DFT results

Calculations on LaSbAs2O8 [I-4] with LDA (remark: doubtful: the cell and its end members may not have kept one structure) yield an alloy formation enthalpy from the I41/a parent compounds LaAsO4 and SbAsO4 of 6.538 meV/atom.